O_i near the a-HfO₂/a-InGaZn₄O₇ interface (within amorphous InGaZn₄O₇ at 7.1 Å from interface 1, bonding changes from 1 In + 1 O + 1 Zn at charge 0 to 1 Ga + 1 In + 1 Zn at charge -2) was studied in hybrid DFT (HSE06) (remark: one site in one model; the defect moves or rebonds away from this site), where its total spin moment in charge state -1 equals 1 Bohr magnetons, its closest-neighbor bond length of the O atom, to Ga, charge state -1 equals 1.902 Å, its net atomic charge on the O atom from IAO population analysis, charge state -1 equals -0.98 e and its largest Hirshfeld atomic magnetic moment, on O, in charge state -1 equals 0.73 Bohr magnetons. Within hybrid DFT (HSE06), a near-interface oxygen vacancy at SiO₂/4H-SiC(112̄0) (distance to interface 2 = 1.7 Å, in a-SiO₂, Si coordination number 2) (remark: one site in one model; the defect moves or rebonds away from this site) is found to have a total spin moment in charge state +2 of 0.00 Bohr magnetons and a shortest Si–Si internuclear distance across the vacancy with defect charge q = +2 of 3.48 Å.